At the HSE06 on r2SCAN geometries level, a Zn atom (bonded to 4 O; to 5 O without the defect; 2.48 Å from the defect) at an O vacancy (charge 0; the missing O was bonded to 1 In and 3 Zn; nearest metals Zn at 1.7 Å, Zn at 1.9 Å, In at 2.0 Å, Zn at 2.5 Å and Ga at 3.5 Å) in amorphous InGaZnO4 (remark: such values missed their lab check; a learned potential made the glass; it may ionize in a larger cell) shows a ⁶⁷Zn NMR quadrupolar coupling parameter C_Q of 29.4 MHz.